Computed values

Q: What does TASK give for tetragonal Ba3GeTe4 (P4/mmm)?
A: The median energy of optical transitions is 3.650 eV.

Q: What does r²SCAN give for orthorhombic SrTaNO2 (Pmc21) (+2% axial strain along [010] at fixed cross-section)?
A: The median energy of optical transitions is 6.468 eV, the ΔE vs. the undeformed cell is 4.257 meV/atom and the uniaxial tensile stress (negative in compression) is 5.233 GPa.

Task: estimate the BEEF-vdW result for cubic Li6PO5I (F-43m).
Answer: median energy of optical transitions 9.021 eV

Task: estimate the r²SCAN+D3(BJ) result for hexagonal silicon(IV) sulfide (SiS2) (P63/mmc).
Answer: median energy of optical transitions 6.243 eV and energy relative to the I4/mcm phase 583.1 meV/atom

Q: What does r²SCAN give for CdPb3SSe3 (Amm2) (Pm order)?
A: The median energy of optical transitions is 3.210 eV and the ΔE relative to the Amm2 configuration is -6.816 meV/atom.

Task: estimate the rSCAN result for monoclinic Mg2HgO3 (P2/m) (in the Mg2CdO3 lattice).
Answer: median energy of optical transitions 6.506 eV

Task: estimate the HSE06+D3 result for alpha-CO (P213) (-3.6% uniaxial strain along [001]).
Answer: median energy of optical transitions 12.60 eV, ΔE vs. the undeformed cell 0.297 meV/atom and uniaxial tensile stress (negative in compression) 0.000 GPa

Task: estimate the r²SCAN result for T-yttrium orthoniobate (+2% (001) biaxial strain).
Answer: median energy of optical transitions 8.469 eV and average in-plane stress (σxx + σyy)/2 (tensile > 0) 6.227 GPa

Q: What does mBJ give for AgGaO2 (Pna21) (+5.4% shear strain between [001] and [010])?
A: The median energy of optical transitions is 10.04 eV.

Task: estimate the r²SCAN result for cotunnite hafnium(IV) oxide.
Answer: median energy of optical transitions 9.483 eV

Task: estimate the MGGAC result for Al4CO4 (Cmc21) (+6.75% shear strain between [010] and [100]).
Answer: median energy of optical transitions 10.35 eV

Q: What does G0W0+BSE give for rhombohedral Ba2BiTaO6 (under an applied pressure of 4 GPa)?
A: The median energy of optical transitions is 6.377 eV.

Q: What does mBJ give for SnGe3Se3Te (Amm2) (+2% biaxial strain in the (100) plane, other dimensions held)?
A: The median energy of optical transitions is 2.096 eV.

Q: What does evGW0@r²SCAN give for tetragonal Sr2CrTaO6 (P4/mbm) (remark: not the ground state)?
A: The median energy of optical transitions is 9.411 eV.

Task: estimate the OFR2 result for tetragonal Sr2Ca2Bi2Se (I4/mmm) (under an applied pressure of 1 GPa).
Answer: median energy of optical transitions 2.882 eV

Q: What does HLE17 give for orthorhombic B4BiAsSb2 (Amm2)?
A: The median energy of optical transitions is 4.663 eV.